DFT results

When H-containing N_Si complex near the SiO2/Si(001) interface (model no. 3) (3.9 Å on the silicon side of interface no. 1) is calculated with DFT-r2SCAN (remark: one site in one model; not checked against measurements), the binding energy with respect to atomic H (positive = exothermic binding), q = 0 → 0 is 3.27 eV, the E_bind (isolated H atom reference, EF = E_VBM(Si), > 0 if bound) is 3.27 eV, the energy gained on binding a free hydrogen atom when the Fermi level lies at silicon mid-gap is 3.27 eV and the energy required to remove H as a free atom with EF at the bottom of the Si conduction band is 2.95 eV.